Simulation summary

According to GLLB-SC, Cs$_{2}$TlAlCl$_{6}$ (No. 225) (under biaxial strain of +1.5% in the (111) plane) has a hole eff. mass (directional harmonic avg.) of 1.507 mₑ.
According to rigid-ion Morse (force field), ordered Sn$_{0.25}$Si$_{0.75}$O$_{2}$ (No. 10) has an atomic volume of 9.2 Å3/atom.
According to hybrid DFT (HSE06), NaLaIn2Cl6 (#146) has a heat of formation of -1.75 eV/atom.
At the DFT (PBEsol) level, Cs3KAg2Sb2 (Pm) (remark: doubtful) shows a static dielectric constant κ of 12.4.